DFT results

1. In₂GaP₃ in P3m1, -1.5% biaxial strain in the (0001) plane: GW (G0W0 from PBE) computed bandgap 1.2 eV